At the DFT-PBEsol level, monoclinic (P21/c) ZrO2 with La on 3.12% of the cation sites and Cl on 1.56% of the anion sites (stress-free, one quasi-random Zr31LaO63Cl cell) shows a mean static permittivity (at fixed strain) of 21.5, a lowest principal static permittivity (at fixed strain) of 17.7, a middle principal static permittivity (at fixed strain) of 22.1 and a highest principal static permittivity (at fixed strain) of 24.6. According to binary-encounter-Bethe (BEB) theory on Hartree-Fock orbitals with an ωB97M-V threshold, gaseous GeF4(NMe3) (name: tetrafluoro(trimethylamine)germanium) (remark: not checked against measurements) has an electron-impact ionization rate coefficient (Maxwellian electrons, kT = 2 eV) of 6.3e-17 m³/s, an electron-impact ionization rate coefficient (Maxwellian electrons, kT = 3 eV) of 8.5e-16 m³/s, an electron-impact ionization rate coefficient (Maxwellian electrons, kT = 5 eV) of 8.9e-15 m³/s and an electron-impact ionization rate coefficient (Maxwellian electrons, kT = 10 eV) of 6.8e-14 m³/s. According to PBEsol+SOC + Landauer transport, Mo at the Σ5 (210)[001] symmetric tilt grain boundary in fcc Ir (substituting for Ir, 6.05 solute atoms per nm²) (remark: the same calculation in r2SCAN missed its lab check on pure metals' clean boundaries; may not be converged) has a specific resistance added to the clean boundary's of 0.513 fΩ m², a specific resistance of 1.01 fΩ m², a mean electron reflection probability of 66.4 % and a Landauer conductance per area of 0.6576 ×10¹⁵ S/m². According to collision-limit rate theory on PW6B95-D3(BJ)//ωB97X-D3(BJ), the vapor-phase conversion of ScBr3 and Zn(C2H5)2 into Sc(C2H5)Br2 and Zn(C2H5)Br by exchange of ligands (remark: not checked against measurements; no saddle was found, and the real rate may be far lower) has a log10 of an upper bound on the rate constant in cm³ molecule⁻¹ s⁻¹ (100 °C, high-pressure limit) of -11.4, a log10 of an upper bound on the rate constant in cm³ molecule⁻¹ s⁻¹ (200 °C, high-pressure limit) of -10.9, a log10 of an upper bound on the rate constant in cm³ molecule⁻¹ s⁻¹ (300 °C, high-pressure limit) of -10.5 and a log10 of an upper bound on the rate constant in cm³ molecule⁻¹ s⁻¹ (400 °C, high-pressure limit) of -10.3. According to scalar-relativistic r2SCAN, an isolated pair of neutral Al and Sb atoms (lowest electronic state found, spin-unrestricted) has a net number of unpaired spins (0.6 Å apart) of 2, a net number of unpaired spins (0.7 Å apart) of 0.00, a net number of unpaired spins (0.8 Å apart) of 0.00, a net number of unpaired spins (0.9 Å apart) of 0.00, a net number of unpaired spins (1 Å apart) of 0.00 and a net number of unpaired spins (1.1 Å apart) of 0.00. According to r2SCAN with HSE06 band edges, interstitial Mo in tetragonal ZrO2 (growth conditions chosen to minimise the dopant's formation energy, Mo chemical potential 0 eV referenced to the element) (remark: a lower state may be missing; an unsure finite-size correction; not checked against measurements) has a formation energy with Fermi level at valence band top (charge +6) of -13.22 eV, a formation energy with Fermi level at valence band top (charge +4) of -8.49 eV and a formation energy with Fermi level at valence band top (charge +3) of -6.09 eV. At the r2SCAN+rVV10 level, the reaction N-H* + SiMe3(NHSiMe3) → N-SiMe3* + SiMe3(NH2) (first ligand exchange) on β-Si3N4 (0001) surface with NH2 and NH densities of 6.0 and 6.0 nm⁻², respectively (1.50 nm² slab cell) shows a Bader charge of the reacting H atom at the transition state of 0.48 e and a Bader charge of the reacting Si atom at the transition state of 2.97 e. According to transition-state theory on r2SCAN+rVV10, bis(ethylbenzene)molybdenum adsorbed on a full inhibitor layer of ethanol (bound by EtOH + OH* → C2H5O* + H2O; 5.4 per nm²) on amorphous Al2O3 with 7.2 OH per nm² (1.11 nm² cell, gas at 10 Pa) (remark: not checked against measurements; crowded by its periodic images; one patch of a glass that a learned potential made; the slab has a lower form; with estimated vibrations) has a log10 of the equilibrium fractional coverage by the intact molecule, ignoring reactions (250 °C) of -8.5. At the HSE06 (relaxed in HSE06) level, one absorbed water molecule (undissociated or split into a hydroxyl pair) in an amorphous oxide with cation ratio In:Ga:Zn = 5:1:3 (at a site beside a void where it rests at charge 0 as two hydroxyls, with O bonded to Zn at 1.93 Å, In at 2.14 Å, and O bonded to In at 2.18 Å, Zn at 2.22 Å, In at 2.25 Å, Fermi level at the conduction band minimum, against water vapour) (remark: a learned potential made the glass; not checked against measurements, and a related check on crystals missed; without dispersion; one site in one model) shows a formation energy (charge 0) of -0.51 eV. At the rev-vdW-DF2 level, dissociation of adsorbed cyclo[C(C(CH2)(CH3))CHCHC(CH3)CHCH] into cyclo[C(C(CH)(CH3))CHCHC(CH3)CHCH]* and H* on Ru(10-11) (remark: this method missed its lab check) shows an activation barrier from the adsorbed reactant of 0.42 eV and an energy of the transition state relative to the gas-phase reactant of -3.76 eV. According to PBE0-D3(BJ), the gas-phase reaction Si(SiMe3)4 → Si(SiMe3)3 + SiMe3 has a Si-Si distance to the leaving ligand in the reactant of 2.345 Å, a total Wiberg-Mayer bond order to the leaving ligand of 0.93, a relaxed force constant of the bond that breaks of 160 N/m, a Bader charge on the leaving ligand in the reactant of 0.04 e and an electronic dissociation energy to unrelaxed fragments of 327 kJ/mol. According to ωB97M-V//ωB97X-D3(BJ), the reaction SrBr2(g) + e⁻ → SrBr⁺(g) + Br(g) + 2e⁻ (remark: not checked against measurements) has a thermochemical threshold energy at 0 K of 9.85 eV. At the harmonic transition-state theory on RPBE//rev-vdW-DF2 level, the reaction CH3NCH2* → CH3NCH* + H* on Si-terminated MnP-type RhSi(011) (axes b < a < c) shows a log10 of the forward rate constant in s⁻¹ (200 °C) of 5.7, a log10 of the forward rate constant in s⁻¹ (300 °C) of 6.8, a log10 of the forward rate constant in s⁻¹ (400 °C) of 7.6, a log10 of the backward rate constant in s⁻¹ (300 °C, per site at unit coverages) of 7.1 and a log10 of the reaction probability per collision from the gas (300 °C) of -4.0. According to r2SCAN-D4//ωB97X-D3(BJ), the gas-phase dissociative ionization e⁻ + GeCl3(O2CH) → GeCl2(O2CH)⁺ + Cl + 2 e⁻ (remark: not checked against measurements) has a thermochemical threshold energy at 0 K of 11.39 eV. According to DFT-r2SCAN, an In atom (neighbours O at 2.15, 2.17, 2.23 and 2.25 Å; nearest metal Ga at 2.96 Å; 3.87 Å from the defect) with the most spin in its sphere at an O vacancy holding one H (charge 0; as H on metal; the missing O was bonded to 2 In and 1 Ga; nearest metals Ga at 2.1 Å, Ga at 2.3 Å, In at 2.5 Å, In at 2.7 Å and In at 3.4 Å) in amorphous InGaZnO4 (remark: not checked against measurements; a learned potential made the glass; it may ionize in a larger cell; this method's Ga and In couplings were 30 to 70% too small in two measured radicals; the isotropic part lacks core polarization; this form is never the stable one in HSE06) has an isotropic ¹¹⁵In hyperfine coupling of 6598 MHz, a principal ¹¹⁵In hyperfine value (smallest in size) of 6547 MHz, a principal ¹¹⁵In hyperfine value (middle in size) of 6549 MHz and a principal ¹¹⁵In hyperfine value (largest in size) of 6697 MHz. At the PBE0-D3(BJ)//ωB97X-D3(BJ) level, the reaction Ru(C6H6)2(g) + e⁻ → Ru(C6H6)⁺(g) + C6H6(g) + 2e⁻ (remark: not checked against measurements) shows a thermochemical threshold energy at 0 K of 8.17 eV.